First-principles data

## ZnCd2SSe2 (Cmc21, no. 36), -2.4% uniaxial strain along [100]
HSE06 results
calculated bandgap: 1.92 eV